Calculated properties

compound  case  method  d_min(V–F) [Å]  largest vanadium–fluorine bond distance [Å]  V–O_oxo distance [Å]  V–O distance to the hydroxido ligand [Å]  length of the V–O(aqua) bond [Å]
[VOF₂(OH)(H₂O)]- (solvent: water)  distorted trigonal bipyramidal, doublet  B3LYP-D4/C-PCM with no outer waters  1.880  1.890  1.615  1.888  2.138